First-principles data

According to r2SCAN molecular dynamics, the recoil ejection of H from the surface of p(2×2)-reconstructed Si(100) slab (initially adsorbate-free, tilted dimers) with HBr added at an areal density of 3.4 nm⁻² (1.18 nm² slab at 0 K, H launched at 3.719 eV along the outward normal from 0.62 Å below the top atom, 1 bond to substrate Si, single run) has an instantaneous E<sub>k</sub> of H in the surface-normal direction at 2.13 fs of 2.59 eV, an instantaneous E<sub>k</sub> of H in the surface-normal direction at 4.96 fs of 1.14 eV, an instantaneous E<sub>k</sub> of H in the surface-normal direction at 9.25 fs of 0.49 eV and an instantaneous E<sub>k</sub> of H in the surface-normal direction at 15.35 fs of 0.24 eV.